According to r²SCAN with semicore states, a Ga atom (bonded to 5 O at 1.81 to 2.03 Å) in amorphous Ga2O3 (defect-free, quenched sample 1) (remark: such values missed their lab check; a learned potential made the glass; the sign means little, as η is near 1) has a ⁷¹Ga quadrupole coupling C_Q (eQV_zz/h) of -10.7 MHz. At the LAK on r²SCAN geometries level, a Ga atom (neighbours O at 1.79, 1.89 and 1.96 Å; H at 1.61 Å; nearest metal Zn at 2.68 Å; 1.61 Å from the defect) at interstitial H (charge -1; as H on metal; nearest metals Ga at 1.6 Å, Zn at 1.7 Å, In at 2.9 Å, Zn at 3.0 Å and Zn at 3.5 Å) in amorphous-phase InGaZnO4 (remark: such values missed their lab check; a learned potential made the glass; usually not the lowest form at this charge; includes a lasting rearrangement of the glass; the sign means little, as η is near 1) shows a ⁷¹Ga quadrupole coupling C_Q (eQV_zz/h) of 26.2 MHz and an asymmetry parameter of the nuclear quadrupole interaction of 0.90. According to r²SCAN, a Ga atom (with a share of the trapped electrons; neighbours O at 1.85, 1.94 and 2.01 Å; nearest metal Ga at 2.64 Å; 1.59 Å from the defect) at an O vacancy (charge 0; the missing O was bonded to 1 In and 2 Ga; nearest metals Ga at 1.6 Å, Ga at 1.6 Å, In at 2.1 Å, Zn at 3.2 Å and In at 3.2 Å) in amorphous phase of In-Ga-Zn-O with 2:1:1 cation stoichiometry (remark: such values missed their lab check; a learned potential made the glass) has a ⁷¹Ga quadrupole coupling C_Q (eQV_zz/h) of -19.7 MHz and an asymmetry parameter of the nuclear quadrupole interaction of 0.81. At the LAK on r²SCAN geometries level, a Ga atom (bonded to 5 O; 3.87 Å from the defect) at interstitial H (charge -1; as H on metal; nearest metals In at 2.0 Å, Ga at 2.1 Å, In at 2.2 Å, Ga at 2.6 Å and Ga at 3.0 Å) in amorphous phase of In-Ga-Zn-O with 2:2:1 cation stoichiometry (remark: such values missed their lab check; a learned potential made the glass; usually not the lowest form at this charge) shows a ⁷¹Ga quadrupole coupling C_Q (eQV_zz/h) of -19.6 MHz.